Computed values

We ran the free ion's multiplets on tetragonal SmRuSi (P4/nmm) and found that its effective paramagnetic moment μ_eff of the isolated f-electron ion at 300 K is 1.6 Bohr magnetons.
We ran the free ion's multiplets on LiEuOSe (P4/nmm) and found that its effective paramagnetic moment μ_eff of the isolated f-electron ion at 300 K is 3.1 Bohr magnetons.
When GdPtCu2Zn2 (Imm2) is calculated with the free ion's multiplets, the effective paramagnetic moment μ_eff of the isolated f-electron ion at 300 K is 7.9 Bohr magnetons.
We ran the free ion's multiplets on Sm5CuBi3 (Pnma) and found that its effective paramagnetic moment μ_eff of the isolated f-electron ion at 300 K is 1.6 Bohr magnetons.
When hexagonal SmGa₂ (P6/mmm) is calculated with the free ion's multiplets, the effective paramagnetic moment μ_eff of the isolated f-electron ion at 300 K is 1.6 Bohr magnetons.
When rhombohedral Ce₅Fe₂B₆ (R-3m) is calculated with the free ion's multiplets, the effective paramagnetic moment μ_eff of the isolated f-electron ion at 300 K is 2.6 Bohr magnetons.
When rhombohedral ordered SmMg₁.₅Zn₀.₅ (R-3m) is calculated with the free ion's multiplets, the effective paramagnetic moment μ_eff of the isolated f-electron ion at 300 K is 1.6 Bohr magnetons.
We ran the free ion's multiplets on monoclinic Eu₂Ge₂O₇ (C2/m) and found that its effective paramagnetic moment μ_eff of the isolated f-electron ion at 300 K is 3.1 Bohr magnetons.
When hexagonal EuPdAs (P6₃/mmc) is calculated with the free ion's multiplets, the effective paramagnetic moment μ_eff of the isolated f-electron ion at 300 K is 7.9 Bohr magnetons.
We ran the free ion's multiplets on monoclinic La₃SmAl₂ (P2₁/m) and found that its effective paramagnetic moment μ_eff of the isolated f-electron ion at 300 K is 1.6 Bohr magnetons.
We ran the free ion's multiplets on U2AsP (R-3m) and found that its effective paramagnetic moment μ_eff of the isolated f-electron ion at 300 K is 3.7 Bohr magnetons.